DFT results

Rb₂NaRhF₆ (110) surface (Fm3̄m, cubic), 9.0 Å thick
functional: DFT (r2SCAN)
surface energy σ: 0.53 J/m^2

AgZnVO<sub>4</sub> (100) (I-4), t<sub>film</sub> = 5.1 Å
functional: DFT (r2SCAN)
surface energy σ: 0.54 J/m^2

MgOsO<sub>4</sub> (010) (Cmmm), t<sub>film</sub> = 9.7 Å
functional: hybrid DFT (HSE06)
remark: doubtful: it includes the strain energy of another functional's geometry
surface energy σ: 0.77 J/m^2

AuAlS2 (P2/c), (110) surface, 9.4 Å film
functional: hybrid DFT (HSE06)
surface energy σ: 0.60 J/m^2

YBiSe (100) (P4/nmm), t<sub>film</sub> = 10.6 Å
functional: DFT (r2SCAN)
surface energy σ: 0.52 J/m^2

hafnium disilicide (11-20) (P6<sub>2</sub>22), t<sub>film</sub> = 10.6 Å
functional: DFT-PBEsol
surface energy σ: 1.99 J/m^2

Ga<sub>2</sub>AlN<sub>2</sub>As (100) (Imm2), t<sub>film</sub> = 6.8 Å
functional: DFT (r2SCAN)
surface energy σ: 0.98 J/m^2

CaPdGa<sub>2</sub>Ge (100) (I4mm), t<sub>film</sub> = 6.2 Å
functional: DFT-PBEsol
surface energy σ: 1.03 J/m^2